Computed values

According to PBEsol, RuMo4 (space group I4/mmm, No. 139) has an electronic density of states near the Fermi level (within about 0.2 eV) of 0.848 states/eV per atom.
At the PBEsol level, Zr3TiSi4 (space group Pm) (-2% uniaxial strain along [010]) shows an electronic density of states near the Fermi level (within about 0.2 eV) of 0.293 states/eV per atom, a strain energy per atom of 4.402 meV per atom and a uniaxial stress (tension positive) of -4.016 GPa.
At the PBE+D3(BJ) level, copper antimony diselenide (space group P4mm, No. 99) shows an electronic density of states near the Fermi level (within about 0.2 eV) of 0.241 states/eV per atom and a Fermi velocity averaged over the Fermi surface of 9.190 10⁵ m/s.
According to r2SCAN, HfSi3C2Ge2 (space group Cmm2, No. 35) has an electronic density of states near the Fermi level (within about 0.2 eV) of 0.225 states/eV per atom.
According to PBE, Sr2RuBiO6 (space group P4/mmm, No. 123) (at the lattice parameters of Sr2RuNbO6) has an electronic density of states near the Fermi level (within about 0.2 eV) of 0.303 states/eV per atom and a maximum spin magnetic moment on a single atom of 1.218 Bohr magnetons.
According to LDA, Ru2Ge (space group P63/mmc, No. 194) (under 4.5 GPa pressure) has an electronic density of states near the Fermi level (within about 0.2 eV) of 1.542 states/eV per atom, a spin polarisation of the electronic states near the Fermi level of -14.32 % and a maximum spin magnetic moment on a single atom of 0.289 Bohr magnetons.
According to rev-vdW-DF2, ReTe2 (space group R3m) has an electronic density of states near the Fermi level (within about 0.2 eV) of 0.813 states/eV per atom and a Fermi velocity averaged over the Fermi surface of 2.537 10⁵ m/s.
At the LDA+SOC level, LaPt3B (space group P6/mmm, No. 191) shows an electronic density of states near the Fermi level (within about 0.2 eV) of 0.437 states/eV per atom.
According to PBE+D3(BJ), AgSn (space group P4/mmm, No. 123) has an electronic density of states near the Fermi level (within about 0.2 eV) of 0.374 states/eV per atom and a Fermi velocity averaged over the Fermi surface of 11.72 10⁵ m/s.
According to LAK, Ta3Si5 (space group Pmmm, No. 47) has an electronic density of states near the Fermi level (within about 0.2 eV) of 0.328 states/eV per atom.
At the PBE level, NaZn4Bi2 (space group R-3m) shows an electronic density of states near the Fermi level (within about 0.2 eV) of 0.289 states/eV per atom.
According to PBEsol, Ga2ScAlO6 (space group P4/mmm, No. 123) has an electronic density of states near the Fermi level (within about 0.2 eV) of 0.606 states/eV per atom.
At the PBEsol level, TiNiGe2 (space group Pmn21, No. 31) shows an electronic density of states near the Fermi level (within about 0.2 eV) of 0.414 states/eV per atom.
According to WC, Cu2CoNi (space group P2/m, No. 10) has an electronic density of states near the Fermi level (within about 0.2 eV) of 1.054 states/eV per atom, a Fermi velocity averaged over the Fermi surface of 2.521 10⁵ m/s, a spin polarisation of the electronic states near the Fermi level of -64.25 % and a maximum spin magnetic moment on a single atom of 1.677 Bohr magnetons.
According to PBE, Fe3SnC (space group Pm-3m, No. 221) (remark: doubtful) has an electronic density of states near the Fermi level (within about 0.2 eV) of 0.782 states/eV per atom.
At the WC level, RuIrSi4 (space group R-3m, No. 166) (at the lattice parameters of RuCoSi4) shows an electronic density of states near the Fermi level (within about 0.2 eV) of 0.366 states/eV per atom.